DFT results

r2SCAN gives MoSi2 (molybdenum silicide) in P6222, no. 180 (C40-type, [0001] tensile loading, transverse and shear stresses relaxed) (remark: treated as a metal, though r2SCAN gives it a small gap; past the first instability in r2SCAN) a shortest Si-Si distance (among the unstrained crystal's neighbours, at the highest stress) of 2.55 Å, a longest Si-Si distance (among the unstrained crystal's neighbours, at the highest stress) of 3.07 Å, a shortest Mo-Si distance (among the unstrained crystal's neighbours, at the highest stress) of 2.55 Å and a longest Mo-Si distance (among the unstrained crystal's neighbours, at the highest stress) of 3.07 Å.
r2SCAN gives CoSi2 (cobalt silicide) in Fm-3m, no. 225 (CaF2-type, under uniaxial tensile stress along [211]) (remark: past the first instability in r2SCAN) a shortest Si-Si distance (among the unstrained crystal's neighbours, at the highest stress) of 2.49 Å, a longest Si-Si distance (among the unstrained crystal's neighbours, at the highest stress) of 3.49 Å, a shortest Co-Si distance (among the unstrained crystal's neighbours, at the highest stress) of 2.28 Å and a longest Co-Si distance (among the unstrained crystal's neighbours, at the highest stress) of 2.63 Å.